PBE predicts that the (010) surface of H-LaBO3 (space group P21/m, #11) (7.7 Å film) has a conduction band minimum below the vacuum level of 2.52 eV.